First-principles data

DD-RSH-CAM predicts that a C atom occupying a Sb lattice site in ordered Ga0.5Al0.5Sb (P-4m2, tetragonal) (an ordered alloy) has a nearest-neighbour C–Al distance, charge state -1 of 2.03 Å and a displacement of C from the lattice site in charge state -1 of 0.04 Å.

r2SCAN on r2SCAN+rVV10 geometries gives γ-InSe (R3m) with 3.12 at.% of the Se sublattice occupied by P (5.3×10^20 cm^-3) (bulk layered crystal, periodic array of neutral dopants, site beside 3 In (in its layer's lower half, along z), at the undoped r2SCAN+rVV10 lattice, site symmetry 3m) (remark: the same calculation in HSE06 missed its lab check; another form is close in energy, and other methods may prefer it) a Δm*_opt/m*_opt due to SOC (undoped host, rigid bands, same p) of 1 %.

LAK with a full core hole on r2SCAN geometries predicts that an O atom (neighbours Ga at 1.82 Å (which has 4 O), Ga at 1.88 Å (4 O), In at 2.15 Å (5 O)) in amorphous indium gallium zinc oxide with an atomic ratio of In:Ga:Zn = 1:2:1 (defect-free, quenched sample 7, 1 eV broadening, energy scale calibrated to ZnO's measured peak) (remark: not checked against measurements; a learned potential made the glass) has a σ_peak (O K-edge absorption, 1st of 4 peaks) of 1.05 Mb, an O K-edge XANES peak height (absolute cross section, 2nd of 4 peaks) of 0.90 Mb, an O K-edge NEXAFS cross section at the 3rd of 4 maxima of 0.74 Mb and an O K-edge NEXAFS peak height (absolute cross section, 4th of 4 peaks) of 0.38 Mb.

r2SCAN+rVV10 gives zincblende Zn0.67Mg0.33O with 2.08% Zr and 2.08% charge-compensating vacancies on the cation sublattice (stress-free, one quasi-random Zn30Mg16ZrO48 cell) an average Bader charge per Zn atom of 1.27 e, an average Bader charge per Mg atom of 1.73 e, an average Bader charge per Zr atom of 2.50 e and an average Bader charge per O atom of -1.42 e.

r2SCAN on r2SCAN+rVV10 geometries predicts that the reaction Sn-O + CH3OH → Sn-OCH3 + H-O of one molecule with one Sn-O bond in glassy SnO2 (lowest found in a search over such bonds) (remark: the same calculation in r2SCAN+rVV10 missed its lab check on reaction energies; a learned potential made the glass; the search is unsure in glasses with a metal) has a reaction energy ΔE referenced to the isolated molecule and the bare glass, negative if favorable of 0.76 eV.

harmonic transition-state theory on r2SCAN+rVV10//rev-vdW-DF2 gives the reaction Ru(CH2CHCH2)2(cod)* → Ru(cyclo[CCH2CH2CHCHCH2CH2CH])(CH2CHCH2)2* + H* on Ru(0001) precovered with 1.9 CH2CHCH2 per nm² (1.59 nm² cell, cod: 1,5-cyclooctadiene) (remark: the same calculation in rev-vdW-DF2 missed its lab check on clean surfaces' barriers; the barrier may be too high, as the path starts above the reactants' lowest state; may be too fast, as any rise to the separated fragments isn't counted) a log10 of the rate constant of the forward reaction in s⁻¹ at 200 °C of 1.3, a log10 of the rate constant of the forward reaction in s⁻¹ at 300 °C of 3.4 and a log10 of the rate constant of the forward reaction in s⁻¹ at 400 °C of 4.8.

rev-vdW-DF2 predicts that the band of the Si-O stretch of O bonded to Hf and Si (mixed with the Si-O stretch of OH bonded to Si; antisymmetric Hf-O stretch of O bonded to Hf and Si; the lower in wavenumber of 2 such; one mode per cell) at the reacting site after the step O-H* + O-HfCl3* → (O)2HfCl2* + HCl (earlier: HfCl4 binds at O-H and loses Cl as HCl) on OH-terminated amorphous SiO2 (4.1 OH nm⁻²) (1.5 nm² cell) (remark: such values missed their lab check in r2SCAN+rVV10; one small patch, and a learned potential made the glass; the product may have lower forms) has a harmonic frequency of 954 cm^-1.

r2SCAN gives an In atom (with a share of the trapped electrons; neighbours O at 2.06, 2.13, 2.16 and 2.21 Å; nearest metal In at 3.02 Å; 2.19 Å from the defect) at an O vacancy (charge 0; the missing O was bonded to 3 In; nearest metals In at 1.8 Å, In at 1.9 Å, In at 2.2 Å, Zn at 3.4 Å and Zn at 3.5 Å) in In-Zn-O in the amorphous phase (In:Zn at. ratio 5:1) (remark: a learned potential made the glass; it may ionize in a larger cell; includes a lasting rearrangement of the glass) a defect-induced increase in the s-electron population of the atom's sphere of 0.05.

RPBE gives an individual Sb atom on an uncovered RuAl(110) substrate (remark: the same calculation in r2SCAN+rVV10 missed its lab check on barriers) an Ea for hopping along the fast-diffusion direction of 0.641 eV.

harmonic transition-state theory on RPBE//rev-vdW-DF2 predicts that the reaction Mo(C6H6)* → Mo* + C6H6* on Mo(321) precovered with 16.2 O per nm² (1.11 nm² cell) (remark: an adsorbed state may be short-lived; the surface itself rearranges; the layer rearranges into a higher form than its reference, and a lower one may exist; a lower path may have been missed; only an estimate, as no saddle converged) has a log10 of the rate constant of the forward reaction in s⁻¹ at 200 °C of -5.3, a log10 of the rate constant of the forward reaction in s⁻¹ at 300 °C of -1.9 and a log10 of the rate constant of the forward reaction in s⁻¹ at 400 °C of 0.6.

HSE06 gives Ag on Si's site in 4H-SiC (P63mc) (4H polytype, charge -2, spin 1/2, on the hexagonal site of Si, about C1 symmetry, nucleus: Si with 4 C at 1.84 to 1.90 Å, 1.84 Å from the atom with the most spin) a N↑ − N↓ in the atom's Voronoi cell of 0.015 electrons, a site-projected net spin of s character (PAW sphere) of -0.002 electrons, a local p-channel spin population (PAW-sphere projection) of -0.003 electrons and an atomic d spin population ρd (PAW sphere) of 0.011 electrons.

HSE06-D3(BJ)//r2SCAN+rVV10 with a ωB97M-V cluster correction gives the reaction Si2Cl6(g) → Si2Cl5* + Cl* (dissociative adsorption) at the two atoms of one dimer (bare Ge and bare Ge) on Ge(001)-(2×1) with all other surface sites capped by H (2.56 nm² cell) (remark: not checked against measurements) an E_ads before reaction (negative = bound) of -0.72 eV and an energy change on going from the separated reactants to the product of -2.12 eV.

r2SCAN+rVV10 predicts that ZrO2:Sn (Pca2₁, Sn on 6.25% of cation sites) ((111) film at -2% biaxial strain, one quasi-random Zr30Sn2O64 cell, single domain, axis 1 the long one and 3 along the polarization as counted from fluorite) (remark: not checked against measurements) has a stiffness coefficient C44 of 91 GPa, a stiffness coefficient C55 of 97 GPa and a stiffness coefficient C66 of 136 GPa.

all-electron r2SCAN ΔSCF on r2SCAN+rVV10 geometries gives a Cl atom (bonded to In; one of 3 alike) of gaseous indium trichloride (InCl3) (isolated molecule) (remark: its lab check passed, but lacked some of these elements) a Cl 2p3/2 core-electron binding energy shift (ΔCEBE) relative to Cl bound to H in an isolated HCl molecule of -1.43 eV.

HSE06 on r2SCAN geometries predicts that an O atom (bonded to 1 In and 3 Zn; 2.64 Å from the defect) at an O vacancy with one H 2.9 Å away (charge -1; as H on metal; the missing O was bonded to 1 In and 3 Zn; the metals nearest to the vacant site are Zn at 1.5 Å, Zn at 1.6 Å, Zn at 1.9 Å, In at 2.7 Å and In at 2.9 Å) in In-Zn-O in the amorphous phase (In:Zn at. ratio 1:2) (remark: such values missed their lab check; a learned potential made the glass; metals trap two of the electrons, and in HSE06 such forms are almost never as stable as charge +1) has a ¹⁷O quadrupole coupling constant (C_Q) of 3.38 MHz.

r2SCAN + Kubo-Greenwood on PBEsol geometries predicts that Pd randomly substituted for Ta in tantalum metal (Im-3m, cubic) (3.0 per 100 lattice sites, atoms at rest, averaged over directions) has a residual (zero-temperature) resistivity of 9.5 micro-ohm cm and a residual resistivity per unit defect concentration of 3.2 μΩ cm per % of sites.

RPBE predicts that niobium disilicide (P6222, hexagonal) (C40 structure, in tension along [2-1-10], other stresses relaxed) has a true stress at 15% elongation of 25.9 GPa, a true stress at 17.5% elongation of 26.6 GPa, a true stress at 20% elongation of 26.5 GPa and a true stress at 22.5% elongation of 25.6 GPa.

HSE06 gives a Rh atom occupying a Ge lattice site in argutite (germania) (in its lowest form at each charge) (remark: not checked against measurements) a relaxation volume in charge state 0 of 3.1 Å³.

r2SCAN+rVV10 predicts that the reaction Br* + H* → HBr(g) (recombinative desorption) at two neighbouring rebonded atoms at a step's foot (Ge-Br and Ge-H) on otherwise H-covered Si(001)-2×1 with rebonded SB steps (4.73 nm² cell) (remark: a state with two lone dangling bonds may have a lower, spin-polarized form) has a zero-point correction to ΔE_rxn, to the separated products of -0.07 eV.

RPBE on r2SCAN geometries gives Pt migration by the vacancy mechanism in Nb4N3 (I4/mmm) (on Nb's site, paired with a vacancy of Nb) (remark: not checked against measurements; activation energies built on it missed their lab check) an in-plane migration barrier, (001) plane of 3.55 eV, an upper limit on the migration energy for diffusion in all three dimensions of 3.85 eV and an E_saddle,max (solute hops) − E_min (solute–vacancy pair) of 1.73 eV.

r2SCAN+rVV10//rev-vdW-DF2 gives CH3OH on the mixed silicon/titanium-terminated Ti5Si3 (0001) surface (remark: the same calculation in rev-vdW-DF2 missed its lab check on binding energies; run without spin, with rev-vdW-DF2's change with spin added; the program warned about an electronic state) a harmonic ΔG_ads at 200 °C, 10 Pa of 0.00 eV, a harmonic ΔG_ads at 300 °C, 10 Pa of 0.24 eV and a harmonic ΔG_ads at 400 °C, 10 Pa of 0.47 eV.

r2SCAN on HSE06 geometries gives Zr on Hf's site next to a vacancy of O in monoclinic HfO2 (P21/c) (charge -1, spin 1/2, on the O site with 4 Hf at a mean 2.20 Å, about C1 symmetry, nucleus: Hf with 6 O at 2.05 to 2.25 Å, 3.36 Å from the atom with the most spin) a N↑ − N↓ in the atom's Voronoi cell of 0.075 electrons.

PBE0-D3(BJ)/SMD//B3LYP-D4 predicts that the aqueous cleavage of the In-O bond of In(OH)2(H2O)-OIn(OH)2(H2O) (a cluster model of In2O3) by NH2OH (by its O) (3 further explicit waters, etchant at 1 mol/L, a path on which the metal first binds the new group) (remark: this method missed its lab check; the change with temperature is unreliable; the metal has fewer neighbors than in many solids, so may react far more easily than its film; the metal may hold too few waters; ωB97M-V's barriers on metals are below measured ones; forms with a further bridge, which can be much lower, were left out) has a log10(k_Eyring/s⁻¹) per bond at 80 °C with 1 mol/L etchant of 5.3.

HSE06 predicts that a Si atom occupying a Hf lattice site in ordered Hf0.5Zr0.5O2 (Pc, monoclinic) (net spin 1 μB at charge +1 and 0 μB at charge 0) (remark: it has rearranged away from the named sites; the host also self-traps holes; from an extrapolated curve; such barriers missed their lab check, and real ones can be far lower) has a classical h⁺ capture barrier (CCD curve crossing, q_initial = 0) of 0.02 eV and a nonradiative hole capture barrier in the Marcus approximation, charge state 0 before capture of 0.03 eV.

r2SCAN gives an In atom (neighbours O at 2.08, 2.10, 2.17, 2.18, 2.26 and 2.27 Å; nearest metal Zn at 3.01 Å; 2.6 Å from the defect) at interstitial H (charge +1; as a hydroxyl; nearest metals In at 2.6 Å, In at 2.6 Å, Zn at 2.7 Å, In at 2.8 Å and In at 3.3 Å) in amorphous indium gallium zinc oxide with an atomic ratio of In:Ga:Zn = 10:1:1 (remark: such values missed their lab check, which had only other elements; a learned potential made the glass) a ¹¹⁵In NQCC (C_Q) of -207 MHz and an EFG tensor asymmetry of 0.42.

r2SCAN on HSE06 geometries predicts that a pair made of a Be atom occupying a Ga lattice site and an O atom occupying an As lattice site in zincblende gallium(III) arsenide (F-43m, cubic) (charge -1, spin 1/2, about Cs symmetry, nucleus: O with 1 Be at 1.62 Å and 2 Ga at 2.02 Å, part of the defect, 3.08 Å from the atom with the most spin) (remark: this charge is never the stable one) has an oxygen-17 quadrupole coupling constant (QCC) of 5.80 MHz and a N↑ − N↓ in the atom's Voronoi cell of 0.082 electrons.

DD-r2SCAN predicts that a pair made of a Hf atom occupying an Al lattice site and the N vacancy in wurtzite aluminum nitride (in its lowest form at each charge) (remark: not checked against measurements) has a relaxation volume ΔV_rel of the -1 charge state, Fermi energy at the valence band edge of 7.1 Å³, a relaxation volume in charge state -1 with the Fermi level at the conduction band minimum of 0.1 Å³, a dΔE_f/dε for (001) in-plane biaxial strain (positive in tension), q = -1, εF = 0 at the VBM of -246 meV/%, a lowest slope of formation energy vs. tensile strain among defect orientations, uniaxial stress along [100], charge -1, Fermi level at the valence band maximum of -126 meV/% and a max ∂E_form/∂ε for [100] uniaxial stress, tension positive, maximum taken over orientations, charge state q = -1, εF = VBM of -69 meV/%.

optB86b-vdW on r2SCAN geometries gives dissolved In in TaN (P-62m) (rich limits set by the pure elements or spontaneous vacancies, ignoring other compounds) (remark: the same calculation in r2SCAN missed its lab check; may not be converged with the cell's size; this route is in doubt) a Q (V_Ta mechanism, equilibrium, Ta-rich, from the most stable site) of 7.50 eV and an equilibrium activation energy for diffusion by the Ta vacancy mechanism, relative to its most stable site (N-rich limit) of 4.82 eV.

r2SCAN gives a Zn atom (bonded to 4 O; 3.61 Å from the defect) (the lower in shift of 2 such) at an O vacancy holding two H (charge 0; as two H on metals; the missing O was bonded to 2 Ga and 1 Zn; nearest metals Zn at 1.7 Å, Ga at 2.3 Å, Ga at 2.3 Å, Zn at 3.4 Å and Ga at 3.4 Å) in Ga-Zn-O in the amorphous phase (Ga:Zn at. ratio 1:2) (remark: not checked against measurements; a learned potential made the glass; with the core hole its sign may differ) an initial-state ΔBE(Zn 1s) vs. the Zn mean in the defect-free film of -0.19 eV and a Zn 1s BE shift (initial state only, same atom, defective minus pristine) of -0.06 eV.

rev-vdW-DF2 with spin-orbit coupling predicts that a bilayer of ZrSSe (Se-Zr-S from the bottom) on ZrSe2 in AbC AbC stacking (sites lettered from the bottom, anions in capitals, strained to a common lattice) (remark: not checked against measurements; rough, as the gap is nearly or fully closed) has an Ev(Γ) vs. top-surface vacuum level of -5.489 eV, a VBM weight on layer 1 from the bottom of 98 %, a VBM weight on layer 2 from the bottom of 2 %, an E_CBM(M) − E_vac (top side) of -5.357 eV, a contribution of layer 1 from the bottom to the conduction band minimum of 55 % and a contribution of layer 2 from the bottom to the conduction band minimum of 45 %.

RPBE on rescaled r2SCAN geometries predicts that a suspended (100)-oriented film, 0.68 nm in thickness, of hafnium mononitride (Fm-3m, cubic) (3 atomic layers) (remark: this method missed its lab check on elements' work functions) has a work function of 2.17 eV.

r2SCAN+rVV10 predicts that an AP-stacked CdI2-type PbBr2 bilayer in the AbC AcB registry (sites lettered from the bottom, anions in capitals) (remark: not checked against measurements) has a ΔV (top vacuum − bottom vacuum) of -34.7 mV, an average electrostatic potential at the top-layer atoms relative to the bottom-layer atoms of -36.0 mV and a transferred electron density Δn (bottom layer → top layer) of 0.73 ×10¹² cm⁻².